DFT results

Crystal, Symmetry, Theory, Calculated direct band gap [eV]
trigonal Zn4S3O, #156, PBE+D3(BJ), 0.950